Calculated properties

1. TlI-type thallium bromide, two-dimensional crystal, 1 layer: HSE06 hybrid DFT E_vac − E_CBM 1.86 eV
2. PtNi3Ti4Ge4 (No. 215): r2SCAN meta-GGA calculated E_gap 0.40 eV
3. Hg2As3Br (C2/c), (110) surface, 12.1 Å film: r2SCAN meta-GGA mean nearest-neighbour (NN) spacing 2.549 angstrom, slab thickness d between the centres of the outermost atoms 12.21 angstrom, closest atom–atom distance 2.434 angstrom
4. Al2La3I2 (No. 2), substitutional silicon on the aluminum site (SiAl) (3-fold site), 1 in 8: PET-OMat-S (machine-learned potential) substitutional energy -0.71 eV